monoclinic cesium lanthanum thorium oxide (CsLaTh2O6) (space group P21/m), (010) facet by HSE06, as a correction to r²SCAN => HSE06-calculated ionization energy (IE) 4.09 eV, HSE06 electron affinity -0.37 eV
YTiSbO6 (space group P312), (2-1-12) surface, against: Si by HSE06, as a correction to r²SCAN+rVV10 (remark: about 0.7 eV less on a face of like energy) => HSE06-calculated ionization energy (IE) 8.52 eV, HSE06 electron affinity 3.88 eV
columbite-type nickel(II) niobate(010) surface by HSE06, as a correction to r²SCAN+U+rVV10 (remark: about 0.9 eV less on a face of like energy) => HSE06-calculated ionization energy (IE) 8.72 eV, EA (HSE06, most stable surface) 4.62 eV
rhombohedral barium molybdenum oxide (Ba3Mo2O9) (space group R-3c), (01-12) facet, against: GaAs by HSE06, as a correction to r²SCAN+U => HSE06-calculated ionization energy (IE) 6.92 eV, HSE06 electron affinity 2.71 eV
wolframite-type indium orthoniobate(010) surface by HSE06, as a correction to r²SCAN+rVV10 => HSE06-calculated ionization energy (IE) 7.94 eV
rhombohedral Fr3SbTe3(11-20) surface (space group R3m) by HSE06, as a correction to r²SCAN+rVV10 (remark: about 1.4 eV more on a face of like energy) => HSE06-calculated ionization energy (IE) 3.07 eV, HSE06 electron affinity 1.19 eV
La2MgSiN4 (space group P21/m), (010) surface by HSE06, as a correction to r²SCAN+rVV10 => HSE06-calculated ionization energy (IE) 5.86 eV, HSE06 electron affinity 3.84 eV
trigonal SnSi35C36(10-10) surface (space group P3m1), against: water by HSE06, as a correction to r²SCAN+rVV10 => HSE06-calculated ionization energy (IE) 6.05 eV, HSE06 electron affinity 2.93 eV
cubic zinc monoxide(110) surface (space group F-43m) by HSE06, as a correction to r²SCAN+rVV10 => HSE06-calculated ionization energy (IE) 6.98 eV, HSE06 electron affinity 4.55 eV; vs measured: ZnO (P63mc): ionisation energy 7.82 eV (photoemission threshold), electron affinity 4.3 eV
Cs2YCuP2 (space group P-4m2), (001) surface by HSE06, as a correction to r²SCAN+rVV10 => HSE06-calculated ionization energy (IE) 1.41 eV, EA (HSE06, most stable surface) -0.48 eV
orthorhombic cupric chromate(021) surface (space group Pnma) by HSE06, as a correction to r²SCAN+rVV10 => HSE06-calculated ionization energy (IE) 8.51 eV, EA (HSE06, most stable surface) 5.64 eV
orthorhombic Al3LiAs2S2(010) surface (space group Pmc21), against: water by HSE06, as a correction to r²SCAN+rVV10 => HSE06-calculated ionization energy (IE) 5.25 eV, HSE06 electron affinity 2.64 eV
orthorhombic Al2MgSiP4(010) surface (space group Pmn21), against: water by HSE06, as a correction to r²SCAN+rVV10 (remark: about 0.3 eV less on a face of like energy) => HSE06-calculated ionization energy (IE) 5.99 eV, HSE06 electron affinity 3.56 eV
orthorhombic copper magnesium aluminum selenide (CuMg2AlSe4) (space group Pmn21), (110) facet, atoms: as cut, against: water by HSE06, as a correction to r²SCAN+rVV10 => HSE06-calculated ionization energy (IE) 5.39 eV, HSE06 electron affinity 2.56 eV
orthorhombic caesium tetrafluoroargentate(III) (space group Cmc21), (010) facet by HSE06, as a correction to r²SCAN => HSE06-calculated ionization energy (IE) 9.21 eV, HSE06 electron affinity 5.22 eV
monoclinic bismuth indium fluoride (BiInF8) (space group C2/m), (001) facet by HSE06, as a correction to r²SCAN+rVV10 (remark: the crystal distorts in a learned potential) => HSE06-calculated ionization energy (IE) 12.15 eV, EA (HSE06, most stable surface) 7.11 eV
triclinic Al4In4BiLiF30(11-1) surface (space group P-1) by HSE06, as a correction to r²SCAN+rVV10 (remark: about 0.4 eV more on a face of like energy) => HSE06-calculated ionization energy (IE) 11.26 eV, HSE06 electron affinity 7.30 eV
Pt4Br7F9 (space group P1), (100) surface by HSE06, as a correction to r²SCAN+rVV10 (remark: from the mean of two unlike faces) => HSE06-calculated ionization energy (IE) 8.70 eV, HSE06 electron affinity 5.99 eV
monoclinic Bi3AsS6(10-2) surface (space group P21/m) by HSE06, as a correction to r²SCAN+rVV10 (remark: the crystal distorts in a learned potential) => HSE06-calculated ionization energy (IE) 5.81 eV, EA (HSE06, most stable surface) 4.73 eV
trigonal tungsten sulfide (W3S14) (space group P3), (0001) facet, against: water by HSE06, as a correction to r²SCAN+rVV10 => HSE06-calculated ionization energy (IE) 6.04 eV, HSE06 electron affinity 3.46 eV
monoclinic Cs6As2Se7(001) surface (space group P21) by HSE06, as a correction to r²SCAN+rVV10 (remark: from the mean of two faces 0.6 eV apart; about 0.6 eV more on a face of like energy) => HSE06-calculated ionization energy (IE) 3.70 eV, EA (HSE06, most stable surface) 1.79 eV
hexagonal ordered W0.75Mo0.25S2(0001) surface (space group P-6m2) by HSE06, as a correction to r²SCAN+rVV10 => HSE06-calculated ionization energy (IE) 5.31 eV, EA (HSE06, most stable surface) 4.07 eV
orthorhombic InNHCl(010) surface (space group Pmn21) by HSE06, as a correction to r²SCAN+rVV10 => HSE06-calculated ionization energy (IE) 7.48 eV, EA (HSE06, most stable surface) 4.35 eV
TlYZnS3 (space group Cmcm), (010) surface by HSE06, as a correction to r²SCAN => HSE06-calculated ionization energy (IE) 5.02 eV, HSE06 electron affinity 1.86 eV
rock-salt aluminium nitride(100) surface, atoms: as cut, against: Si by HSE06, as a correction to r²SCAN+rVV10 => HSE06-calculated ionization energy (IE) 4.62 eV, HSE06 electron affinity -1.54 eV; vs measured: AlN (P63mc): ionisation energy 9.5 eV (air-exposed epitaxial film, unchanged after sputter and anneal, synchrotron ARUPS); AlN (phase not stated): electron affinity 1.9 eV (clean surface, approximate)
hexagonal polycarbon monofluoride(0001) surface (space group P63mc) by HSE06, as a correction to r²SCAN+rVV10 => HSE06-calculated ionization energy (IE) 8.82 eV, EA (HSE06, most stable surface) 4.14 eV
cristobalite-type boron arsenate(100) surface by HSE06, with the vacuum from r²SCAN+rVV10 => HSE06-calculated ionization energy (IE) 11.30 eV, EA (HSE06, most stable surface) 4.42 eV
wurtzite magnesium telluride(10-10) surface by HSE06, as a correction to r²SCAN+rVV10 => HSE06-calculated ionization energy (IE) 6.43 eV, EA (HSE06, most stable surface) 3.05 eV
triclinic BiSb3O20As4(100) surface (space group P1) by HSE06, as a correction to r²SCAN+rVV10 => HSE06-calculated ionization energy (IE) 9.46 eV
WMoO6 (space group P21/m), (001) surface by HSE06, as a correction to r²SCAN+rVV10 => HSE06-calculated ionization energy (IE) 9.47 eV, EA (HSE06, most stable surface) 6.77 eV
triclinic Sb3AsO6(010) surface (space group P-1), against: water by HSE06, as a correction to r²SCAN+rVV10 => HSE06-calculated ionization energy (IE) 6.25 eV, HSE06 electron affinity 3.05 eV
orthorhombic sodium lithium magnesium telluride (NaLi5MgTe4) (space group Pmmn), (201) facet, against: InP by HSE06, as a correction to r²SCAN+rVV10 => HSE06-calculated ionization energy (IE) 4.97 eV, HSE06 electron affinity 1.60 eV